Compound; System; Method; Remark; E_b (Ca(Al) (q = 0) + Va(Al) (q = +1) ⇌ (Ca(Al)–Va(Al)) (q = +1), isolated defects minus complex) [eV]
2H-aluminium nitride; Ca–vacancy complex (Ca(Al)–Va(Al)); PBE0; "Ca_Al–v_Al(+1) can rearrange into a lower defect; the host may rearrange around Ca_Al–v_Al(+1); Ca_Al–v_Al can rearrange into a lower defect; v_Al can rearrange into a lower defect"; 1.83